First-principles data

| Crystal | Case | Method | Remark | Result |
|---|---|---|---|---|
| the reaction AlHCl* → AlCl* + H* on Rh(111) | - | harmonic transition-state theory on rev-vdW-DF2 | this method missed its lab check on barriers | log10 of the reverse rate constant in s⁻¹ at 300 °C, per site at unit coverages 12.5 |
| MoSi2(10-11) surface reaction SiHI2* → SiI2* + H* (hexagonal crystal structure, Si-terminated slab) | - | harmonic transition-state theory on rev-vdW-DF2 | this method missed its lab check on barriers; the surface itself rearranges; the saddle has no imaginary mode on a rigid slab; the barrier may be too low, as DFT didn't follow the whole path | log10 of the reverse rate constant in s⁻¹ at 300 °C, per site at unit coverages 7.4 |
| Si2H6(ads) → SiH3SiH2(ads) + H(ads) on Mo(110) at an O precoverage of 10.7 nm⁻² | in-plane cell area 1.12 nm² | harmonic transition-state theory on optB88-vdW//rev-vdW-DF2 | the same calculation in rev-vdW-DF2 missed its lab check on clean surfaces' barriers; the layer rearranges into a lower form than its reference; the layer rearranges into a higher form than its reference, and a lower one may exist; an adsorbed state may be short-lived; the layer has a lower arrangement that the search missed; the barrier may be too low, as DFT didn't follow the whole path | log10 of the reverse rate constant in s⁻¹ at 300 °C, per site at unit coverages 2.7 |
| elementary step SiClF2* + * → SiClF* + F* on TaSi2(10-12) with Si termination | - | harmonic transition-state theory on r2SCAN+rVV10//rev-vdW-DF2 | the same calculation in rev-vdW-DF2 missed its lab check on barriers; a lower minimum than the products' lies just after the saddle | log10 of the reverse rate constant in s⁻¹ at 300 °C, per site at unit coverages 13.1 |
| the reaction AlClI3* → AlI3* + Cl* on Al-terminated θ-CuAl2(001) | - | harmonic transition-state theory on r2SCAN+rVV10//rev-vdW-DF2 | the same calculation in rev-vdW-DF2 missed its lab check on barriers; no saddle was found on the path | log10 of the reverse rate constant in s⁻¹ at 300 °C, per site at unit coverages 10.8 |
| scission of surface-bound SiHOH into surface-bound OH and SiH on Ru(0001) | - | harmonic transition-state theory on r2SCAN+rVV10//rev-vdW-DF2 | the same calculation in rev-vdW-DF2 missed its lab check on barriers; the barrier may be far too high, as the path may not begin at the reactant's lowest pose | log10 of the reverse rate constant in s⁻¹ at 300 °C, per site at unit coverages 7.5 |
| reaction Mo(NH2)Cp2* → MoCp2(NH)* + H* on Mo/N-terminated β-Mo2N(001) | - | harmonic transition-state theory on r2SCAN+rVV10//rev-vdW-DF2 | the same calculation in rev-vdW-DF2 missed its lab check on barriers; the program warned about an electronic state | log10 of the reverse rate constant in s⁻¹ at 300 °C, per site at unit coverages 1.6 |
| the reaction Ru(tmm)(CO)3* → Ru(tmm)(CO)2* + CO* on Al-terminated RuAl(100) | tmm: trimethylenemethane | harmonic transition-state theory on rev-vdW-DF2 | this method missed its lab check on barriers; a bond is so stretched that an adsorbate may be little more than its pieces; DFT didn't follow the whole path | log10 of the reverse rate constant in s⁻¹ at 300 °C, per site at unit coverages -5.5 |
| Al(CH3)2Br* ⟶ Al(CH3)2* + Br* at the Al-terminated (110) facet of γ-phase TiAl | - | harmonic transition-state theory on optB88-vdW//rev-vdW-DF2 | the same calculation in rev-vdW-DF2 missed its lab check on barriers; a lower minimum than the products' lies just after the saddle | log10 of the reverse rate constant in s⁻¹ at 300 °C, per site at unit coverages 12.8 |
| the reaction AlHF* → AlH* + F* on Al/Ir-terminated IrAl(110) | - | harmonic transition-state theory on rev-vdW-DF2 | this method missed its lab check on barriers | log10 of the reverse rate constant in s⁻¹ at 300 °C, per site at unit coverages 11.7 |
| reaction Ti(N(CH3)2)2Cl2* + Si* → Ti(N(CH3)2)2Cl* + SiCl* on Si-terminated C54-TiSi2(111) | - | harmonic transition-state theory on optB88-vdW//rev-vdW-DF2 | the same calculation in rev-vdW-DF2 missed its lab check on barriers; the barrier may be too low, as DFT didn't follow the whole path | log10 of the reverse rate constant in s⁻¹ at 300 °C, per site at unit coverages 10.0 |
| the reaction NbBr4* → NbBr3* + Br* on Si-terminated NbSi2(10-12) | - | harmonic transition-state theory on rev-vdW-DF2 | this method missed its lab check on barriers; the surface itself rearranges | log10 of the reverse rate constant in s⁻¹ at 300 °C, per site at unit coverages 6.1 |
| HCl + O → OH + Cl (all species adsorbed on Si-terminated PtSi(011), unit cell with b < a < c) | - | harmonic transition-state theory on rev-vdW-DF2 | this method missed its lab check on barriers; no saddle, as the path falls straight to the products | log10 of the reverse rate constant in s⁻¹ at 300 °C, per site at unit coverages -6.3 |
| splitting of chemisorbed SiClOH into adsorbed SiOH and a chlorine adatom on Si-terminated WSi2(112) with the tetragonal structure | - | harmonic transition-state theory on r2SCAN+rVV10//rev-vdW-DF2 | the same calculation in rev-vdW-DF2 missed its lab check on barriers; a lower minimum than the products' lies just after the saddle | log10 of the reverse rate constant in s⁻¹ at 300 °C, per site at unit coverages 6.8 |
| elementary step cyclo[CH(SiI)CHCHCHCH]* → c-C5H5* + SiI* on the nickel-terminated δ-Ni2Si(100) surface (cell with b < a < c) | - | harmonic transition-state theory on RPBE//rev-vdW-DF2 | a bond is so stretched that an adsorbate may be little more than its pieces | log10 of the reverse rate constant in s⁻¹ at 300 °C, per site at unit coverages 6.6 |
| TaCl5* + AlCl3* → AlCl4* + TaCl4* step on the (110) surface of Al3Ta with Al termination | - | harmonic transition-state theory on rev-vdW-DF2 | this method missed its lab check on barriers; the program warned about an electronic state; close to its periodic image, so may depend on the cell's size; the barrier may be too low, as DFT didn't follow the whole path | log10 of the reverse rate constant in s⁻¹ at 300 °C, per site at unit coverages -0.2 |
| reaction BC* → B* + C* on Al/Sc-terminated Al3Sc(111) | - | harmonic transition-state theory on RPBE//rev-vdW-DF2 | the surface itself rearranges; an adsorbed atom has sunk below the surface | log10 of the reverse rate constant in s⁻¹ at 300 °C, per site at unit coverages 6.6 |
| elementary step SiI3N(CH3)2* + * → SiI2N(CH3)2* + I* on Mo3Si(110) with Si termination | - | harmonic transition-state theory on rev-vdW-DF2 | this method missed its lab check on barriers; DFT didn't follow the whole path | log10 of the reverse rate constant in s⁻¹ at 300 °C, per site at unit coverages -4.6; log10 of the reactive sticking coefficient at 300 °C 0.0 |
| the reaction Al(C2H5)3* + TiCl4* → Al(C2H5)3Cl* + TiCl3* on Al-terminated Al3Ti(110) | - | harmonic transition-state theory on rev-vdW-DF2 | this method missed its lab check on barriers; only an estimate, as no saddle converged; a reactant or product has no intact minimum | log10 of the reverse rate constant in s⁻¹ at 300 °C, per site at unit coverages 6.0 |
| elementary step Ti(NH3)Cl2* → Ti(NH3)Cl* + Cl* at the N/Ti-terminated (100) surface of TiN | - | harmonic transition-state theory on rev-vdW-DF2 | this method missed its lab check on barriers; a lower minimum than the products' lies just after the saddle | log10 of the reverse rate constant in s⁻¹ at 300 °C, per site at unit coverages 12.9 |
| scission of surface-bound Ir(CH2CHCH2)(CO)3 into surface-bound Ir(CH2CHCH2)(CO)2 and CO on Ir(111) | - | harmonic transition-state theory on optB88-vdW//rev-vdW-DF2 | the same calculation in rev-vdW-DF2 missed its lab check on barriers; it probably has a faster way to split | log10 of the reverse rate constant in s⁻¹ at 300 °C, per site at unit coverages 4.6; log10 of the reactive sticking coefficient at 300 °C 0.0 |